Calculated properties

[PBEsol] ScPtNS [P4/mmm]: C13 = 70.61 GPa, C33 = 262.2 GPa, C44 = 12.14 GPa, Hill-averaged Poisson ratio = 0.367
[PBEsol] Cs2InH5 [P4/mmm]: C13 = 10.23 GPa, C33 = 49.98 GPa, C44 = 16.11 GPa, Hill-averaged Poisson ratio = 0.203, longitudinal wave velocity of the polycrystalline aggregate = 2.985 km/s, polycrystalline shear wave velocity = 1.822 km/s
[r2SCAN] KGaSnS4 [I-4]: C13 = 13.93 GPa, C33 = 24.59 GPa, C44 = 10.23 GPa, Hill-averaged Poisson ratio = 0.277, longitudinal wave velocity of the polycrystalline aggregate = 3.484 km/s, polycrystalline shear wave velocity = 1.934 km/s
[PBEsol] Gd3Te2F4 [I4/mmm]: C13 = 49.67 GPa, C33 = 102.2 GPa, C44 = 17.95 GPa, largest single-site spin moment (m_max) = 6.740 Bohr magnetons, Hill-averaged Poisson ratio = 0.316, longitudinal wave velocity of the polycrystalline aggregate = 3.837 km/s
[PBEsol] Au3Cu [I4/mmm]: C13 = 156.2 GPa, C33 = 202.8 GPa, C44 = 41.44 GPa, Hill-averaged Poisson ratio = 0.435
[PBEsol] CrPt4RhP [P4/mmm]: C13 = 185.9 GPa, C33 = 351.7 GPa, C44 = 87.48 GPa, largest single-site spin moment (m_max) = 2.632 Bohr magnetons, Hill-averaged Poisson ratio = 0.339, longitudinal wave velocity of the polycrystalline aggregate = 4.832 km/s
[PBEsol] ZrMnNi6 [P4/mmm]: C13 = 155.0 GPa, C33 = 280.0 GPa, C44 = 119.8 GPa, largest single-site spin moment (m_max) = 3.256 Bohr magnetons, Hill-averaged Poisson ratio = 0.302, longitudinal wave velocity of the polycrystalline aggregate = 5.984 km/s
[PBEsol] Na4CdAs2 [R-3m]: C13 = 9.57 GPa, C33 = 54.39 GPa, C44 = 5.69 GPa, Hill-averaged Poisson ratio = 0.287, longitudinal wave velocity of the polycrystalline aggregate = 3.487 km/s, polycrystalline shear wave velocity = 1.906 km/s